[DFT (PBEsol)] TlMnVCl₆ in #149, (11-20) facet, 9.5 Å thick film: surface energy σ = 0.2 J/m²
[SOGGA] Zr₂Ge in #189, (10-10) facet, 6.4 Å thick film (remark: doubtful: it includes the strain energy of another functional's geometry): surface energy σ = 2.2 J/m²
[PET-MAD-S 1.6 (machine-learned potential)] BaAgSb in #109, (100) facet, 4.7 Å thick film: surface energy σ = 0.7 J/m²
[r2SCAN meta-GGA] Fe₃Pt₂Ni in #12, (100) facet, 12.8 Å thick film: surface energy σ = 1.5 J/m²
[MACE-MPA-0 (machine-learned potential)] ErCu₂In in #225, (110) facet, 6.9 Å thick film: surface energy σ = 1.1 J/m²
[HSE03] Nb₈V₂Mo in #12, (110) facet, 8.7 Å thick film (remark: doubtful: it includes the strain energy of another functional's geometry): surface energy σ = 2.6 J/m²
[DFT (PBEsol)] Ni₂Zn₂Ge in #164, (10-10) facet, 10.2 Å thick film: surface energy σ = 1.8 J/m²
[HSE06 hybrid DFT] PtPd₄ in #87, (110) facet, 13.0 Å thick film (remark: doubtful: it includes the strain energy of another functional's geometry): surface energy σ = 1.6 J/m²
[PET-OMat-S (machine-learned potential)] CrRu₂ in #194, (10-10) facet, 14.2 Å thick film: surface energy σ = 2.6 J/m²
[r2SCAN meta-GGA] Ti2Si in P63/mmc, (10-10) surface, 11.4 Å film: surface energy σ = 2.5 J/m²
[r²SCAN+SOC] Cd₂SnSiP₄ in #82, (100) facet, 5.8 Å thick film (remark: doubtful: it includes the strain energy of another functional's geometry): surface energy σ = 0.8 J/m²
[MS0] tantalum(III) nitride in #109, (110) facet, 13.3 Å thick film (remark: doubtful: it includes the strain energy of another functional's geometry): surface energy σ = 3.0 J/m²